[r²SCAN] Ba2TiOF6 [Cc, no. 9]: spontaneous polarisation = 36.1 μC/cm², upper bound on the polarization switching barrier = 101 meV atom⁻¹, upper bound on the polar well depth = 95.0 meV atom⁻¹, ideal polarisation reversal field (upper limit) = 87.8 MV/cm, nonpolar reference energy per atom above the polar state = 95.0 meV atom⁻¹
[r2SCAN+U] Ca2Co(BO3)2 [C2/m]: specific heat at constant volume at 298 K = 0.724 J/g·K
[r2SCAN and r2SCAN+rVV10] HgCd2S3 (mercury cadmium sulfide) [Cc, no. 9] (remark: signs depend on the cell's orientation): electro-optic coefficient r42 = -3.65 pm/V, electro-optic coefficient r13 = -3.53 pm/V, electro-optic coefficient r31 = -0.46 pm/V, electro-optic coefficient r53 = 0.15 pm/V
[r2SCAN+SOC] BaP4Te2 [Pnma, no. 62] (remark: The undoped crystal's own electrons and holes change the coefficient by 10 μV/K or more up to 10¹⁸ per cm³ at 900 K, and the second set's often at heavier doping and lower temperature too. Those values hang on the gap, and on giving electrons and holes the same relaxation time. r2SCAN usually makes a gap too narrow. HSE06 gives these bands a gap of 1.64 eV): ratio of electrical conductivity to relaxation time at 900 K without doping = 0.0030 ×10¹⁸ per Ω m s
[r2SCAN+U and HSE06] Y2CoMnO6 [P21/c]: optical permittivity ε_opt = 5.41, ionic dielectric constant = 12.1, refractive index = 2.33, double refraction = 0.061, below-bandgap Fresnel reflectance = 0.159, αe = 15.6 Å³ per formula unit
[r²SCAN] BiGa2AlO6 (bismuth gallium aluminum oxide) [C2/c, no. 15] (remark: has imaginary modes; without LO-TO splitting): highest-frequency Γ mode without LO–TO splitting = 907 cm^-1
[r²SCAN] PrZr3F15 [R3m]: average frequency weighted by the Pr partial VDOS = 168 cm^-1, average frequency weighted by the Zr partial VDOS = 244 cm^-1, average frequency weighted by the F partial VDOS = 286 cm^-1
[r²SCAN] HfB2O5 [P21/c, no. 14], at 600 K: ω at 50% κph accumulation = 77 cm^-1, ω at 90% κph accumulation = 452 cm^-1